Calculated properties

Within r2SCAN, V4TiC5 [R-3m] (+1% biaxial strain in the (0001) plane) is found to have a lattice constant a of 2.985 Å, a lattice constant c of 36.00 Å, a density of 5.591 g/cm³, a mean distance to the nearest neighbour of 2.089 Å, a shortest distance from C to its first shell of neighbours of 2.067 Å and a longest distance from C to its first shell of neighbours of 2.139 Å.
Within PET-OMAD-S (machine-learned potential), Ti2Ir [I4/mcm] is found to have a volume of 16.4 Å³ per atom.
TaTi2Se6 [C2/m] ((001)-plane biaxial strain: -3.6%) was studied in optB86b-vdW, where its density of states within about 0.2 eV of the Fermi level equals 0.444 states/eV per atom.
BaScSnF [P4/nmm] was studied in PBEsol (remark: without LO-TO splitting), where its top optical phonon equals 224 cm⁻¹.